Calculated properties

formula, space group, theory, bulk modulus under hydrostatic loading [GPa]
La4Cu3Au, #25, DFT (r2SCAN), 53.6
SrCaTi2O6, #26, DFT (r2SCAN), 157
ZnIn2Te4, P-42m, r2SCAN+rVV10, 34.6
CaRh2RuO6, #146, DFT (r2SCAN), 193
CeNi3In6, #59, DFT (r2SCAN), 84.1
1T-HfSe2, P-3m1, r2SCAN+rVV10, 28.7
Ho3ReB7, #63, DFT (r2SCAN), 173
Ag2HgGeSe3S, #8, r2SCAN+rVV10, 43.3
Ba3In2As4, C2/c, r2SCAN+rVV10, 40.8